tetragonal Co3NiCu2 (space group P4mm, No. 99) (+0.5% biaxial strain in the (001) plane) was studied in SCAN+rVV10, where its density of states within about 0.2 eV of the Fermi level equals 0.626 states/eV per atom, its spin polarisation near the Fermi level equals -55.15 % and its largest spin moment on one atom equals 1.894 μB.
Within PET-OMat-S (machine-learned potential), orthorhombic Mn3Al5 (space group Cmmm, No. 65) (+0.75% biaxial strain in the (001) plane) is found to have an energy relative to the unstrained cell of 0.887 meV/atom and a mean in-plane stress, positive in tension of 1.350 GPa.